With MACE-MPA-0 (machine-learned potential), we obtain for Nb1 Pt7 (Fm-3m, cubic) a modulus of rigidity (Hill average) of 75.35 GPa, a VRH Young's modulus of 205.6 GPa, a single-crystal elastic constant C11 of 322.5 GPa, a single-crystal elastic constant C12 of 217.6 GPa, a single-crystal elastic constant C44 of 96.00 GPa and a Poisson's ratio ν$_{H}$ in the Hill approximation of 0.364.

Calculations on Al1 Co2 Cu4 (P1, triclinic) with MACE-MPA-0 (machine-learned potential) yield a modulus of rigidity (Hill average) of 57.93 GPa, a VRH Young's modulus of 153.1 GPa, a Poisson's ratio ν$_{H}$ in the Hill approximation of 0.321, a v$_{L}$ (polycrystal) of 5.229 km/s, a polycrystalline shear wave velocity of 2.685 km/s and a Debye characteristic temperature from elastic data of 393.5 K.

Calculations on Ba7Ga3O2 (Cmmm) with SevenNet-l3i5 (machine-learned potential) yield a modulus of rigidity (Hill average) of 9.57 GPa, a VRH Young's modulus of 25.92 GPa, a Poisson's ratio ν$_{H}$ in the Hill approximation of 0.354, a v$_{L}$ (polycrystal) of 2.902 km/s, a polycrystalline shear wave velocity of 1.379 km/s and a Debye characteristic temperature from elastic data of 143.9 K.

With r2SCAN, we obtain for silver selenogallate (AgGaSe$_{2}$) (P4$_{2}$/m, tetragonal) a modulus of rigidity (Hill average) of 4.06 GPa, a VRH Young's modulus of 10.57 GPa, a single-crystal elastic constant C11 of 13.57 GPa, a single-crystal elastic constant C12 of 1.13 GPa and a single-crystal elastic constant C13 of 4.58 GPa.